Calculated properties

| Crystal | Symmetry | Functional | Result |
|---|---|---|---|
| orthorhombic Sc2GeAs | Cmcm | DFT (r2SCAN) | spin polarisation of the current, negative for the minority spin 0.00 %; lowest plasma frequency of any direction 2.17 eV; highest plasma frequency of any direction 3.84 eV; resistivity times mean free path 27.9 10⁻¹⁶ Ω m²; resistivity times mean free path, along the best axis 15.2 10⁻¹⁶ Ω m²; resistivity times mean free path, along the worst axis 55.6 10⁻¹⁶ Ω m² |
| CrAsO4 | Pnma | Meep, on r2SCAN with the gap of HSE06 | wire grid's extinction ratio at 365 nm 0.0 dB; wire grid's transmittance at 365 nm 96 % |
| Ba2Si5N8 | Pmn21 | an optimally tuned hybrid (PBE-based, with a spin-orbit correction) | calculated excess of the least direct gap over the band gap, by the optimally tuned hybrid 0.00 eV |
| orthorhombic CuMnVO4 (copper manganese vanadium oxide) | Cmcm | Boltzmann equation in r2SCAN+U | mean width of the phonons, as a share of their frequency, in r2SCAN+U at 300 K 14.6 % |